[r2SCAN meta-GGA] Ti4RhIr intermetallic [P4/mmm]: electron count per formula unit in the interstitial region = 0.40
[r2SCAN meta-GGA] Hf2Au3 intermetallic [P4/nmm]: electron count per formula unit in the interstitial region = 0.03
[r2SCAN meta-GGA] Y3CuAg intermetallic [Cmcm]: electron count per formula unit in the interstitial region = 0.20
[r2SCAN meta-GGA] Ti8Ni3Ag intermetallic [P4/mmm]: electron count per formula unit in the interstitial region = 0.80